First-principles data

NaBiTi2O6 [Pc] was studied in r2SCAN, where its enthalpy of formation equals -2.65 eV per atom.
AsSBr [Ama2] was studied in r2SCAN+D4, where its enthalpy of formation equals -0.28 eV per atom.